DFT results

## rhombohedral Ni₄Be₄P (R3m)
PBEsol results
magnetic moment: 0.00 μB/atom

## monoclinic NaTl₂BiF₆ (P2₁/c)
r2SCAN results
magnetic moment: 0.00 μB/atom

## orthorhombic Sb₂Se₃ (Pnma)
HSE06+D3 results
magnetic moment: 0.00 μB/atom

## tetragonal SrPbSe₂ (I4₁/amd)
r2SCAN+rVV10 results
magnetic moment: 0.00 μB/atom

## cubic InF₂ (Fm3̄m)
r2SCAN+rVV10 results
magnetic moment: 0.00 μB/atom

## trigonal ZnGa₆Hf₈N₈S₂Br₄ (P3̄)
r2SCAN+rVV10 results
magnetic moment: 0.00 μB/atom

## B2 HfCo (Pm3̄m)
PBEsol results
remark: the magnetic order is undecided
magnetic moment: 0.27 μB/atom

## Ga2SiS (R3m)
r2SCAN results
magnetic moment: 0.00 μB/atom

## rhombohedral ordered Ge₀.₂₅Si₀.₇₅ (R3̄m)
r2SCAN results
magnetic moment: 0.00 μB/atom

## 1T-Li₂NiO₂
r2SCAN+U results
magnetic moment: 0.00 μB/atom

## orthorhombic (ClF₂)(PF₆) (Pcca)
r2SCAN+rVV10 results
magnetic moment: 0.00 μB/atom

## Lu3YO6 (R3)
HSE06 results
magnetic moment: 0.00 μB/atom

## orthorhombic ZrNF (Pmmn)
r2SCAN results
magnetic moment: 0.00 μB/atom

## trigonal Sn₂Sb (P3̄m1)
r2SCAN+rVV10 results
magnetic moment: 0.00 μB/atom

## rhombohedral Ba₂BiCdO₆ (R3̄)
r2SCAN+rVV10 results
magnetic moment: 0.00 μB/atom

## hexagonal K₈CdZn₇As₈ (P6̄m2)
r2SCAN+rVV10 results
magnetic moment: 0.00 μB/atom

## Li4TeO5 (I4/m)
r2SCAN results
magnetic moment: 0.00 μB/atom

## delta-ZnCl₂
HSE06+D3 results
magnetic moment: 0.00 μB/atom

## Mn3AsN (P-4m2)
r2SCAN results
magnetic moment: 0.00 μB/atom

## LiInTe2 (Pna21)
r2SCAN+rVV10 results
magnetic moment: 0.00 μB/atom

## orthorhombic PbCu₂MoO₆ (Pbca)
r2SCAN+U results
magnetic moment: 0.00 μB/atom

## Ba3MoN3 (P63/m)
r2SCAN results
magnetic moment: 0.00 μB/atom

## Sc3ZrAu4 (Im-3m)
revTPSS results
magnetic moment: 0.00 μB/atom

## orthorhombic Ni₅GeO₄(BO₃)₂ (Pnma)
r2SCAN+U results
magnetic moment: 0.00 μB/atom

## HgSe (Pnma)
r2SCAN+rVV10 results
magnetic moment: 0.00 μB/atom

## tetragonal ordered CdSe₀.₂₅S₀.₇₅ (I4̄2m)
r2SCAN+rVV10 results
magnetic moment: 0.00 μB/atom

## double perovskite Ba2YSbO6 (Fm-3m)
r2SCAN results
magnetic moment: 0.00 μB/atom

## cubic PtSe (Pm3̄m)
r2SCAN results
magnetic moment: 0.00 μB/atom

## Lu2Si2O7 (C2/m)
HSE06 results
magnetic moment: 0.00 μB/atom

## CsKIn2Sb8 (P2)
r2SCAN+rVV10 results
magnetic moment: 0.00 μB/atom

## orthorhombic Cs₂Au₃ (Immm)
r2SCAN+rVV10 results
magnetic moment: 0.00 μB/atom

## tetragonal BaAu₂Bi₂ (I4/mmm)
r2SCAN+rVV10 results
magnetic moment: 0.00 μB/atom